| Formula | Symmetry | Case | Functional | Remark | Result | expt. |
|---|---|---|---|---|---|---|
| InBi2O4F | C2/m | +1.6% biaxial strain in the (001) plane | PBEsol | - | volume per atom 14.1 Å3/atom | - |
| CdSbO2F | P2_1/m | +2% uniaxial strain along [010], other dimensions held | rev-vdW-DF2 | - | electron band mass 1.16 mₑ | - |
| AlCdSbS | R3m | - | r2SCAN | - | volume per atom 27.4 Å3/atom | - |
| ordered MgBe2Se1.5Te1.5 | P3m1 | on the lattice of Cd2Be4Se3Te3 | HSE06 | - | calculated E_gap 2.04 eV | - |
| InPd3Mg4 | P4/mmm | +2.4% uniaxial strain along [001], other dimensions held | rSCAN | - | density of states N(E) averaged over approximately EF ± 0.2 eV 0.316 states/eV per atom | - |
| AlYLu2O6 | R-3 | - | PBEsol | - | volume per atom 12.2 Å3/atom | - |
| ZnRu2CrN | P4/mmm | - | PBEsol | - | density of states N(E) averaged over approximately EF ± 0.2 eV 0.621 states/eV per atom; spin polarization P close to the Fermi level 27.01 %; C13 111.2 GPa; C33 489.2 GPa; C44 94.54 GPa; highest spin magnetic moment among all atomic sites 1.798 Bohr magnetons | - |
| C17H15NO4 | P1 | at 1.5 GPa | HSE06+D3 | - | longest O bond length in the first coordination shell 1.229 Å; dilatation ΔV/V -8.909 % | - |
| β-IrTi | Pm-3m | at 4 GPa | v2-sregTM | doubtful | mean Fermi velocity ⟨vF⟩ 2.900 10⁵ m/s | - |
| WNbCr2N4 | P3m1 | - | r2SCAN | - | volumetric mass density 8.074 g/cm3; mean NN distance 1.915 Å; unit cell dimension a 3.157 Å; unit cell dimension c 10.40 Å; average of the 4 shortest interatomic distances from the Nb site 2.037 Å | - |
| As2O3 | P-421c | - | PBEsol | - | C13 1.70 GPa; C33 109.3 GPa; C44 8.93 GPa; Hill-averaged Poisson ratio 0.141; polycrystalline longitudinal elastic wave velocity vl 2.693 km s⁻¹; vt (polycrystal) 1.742 km s⁻¹ | As2O3 (amorphous): Poisson's ratio 0.32 |
| GaNbZr | I4/mmm | - | PBEsol | - | E_form -0.47 eV per atom | - |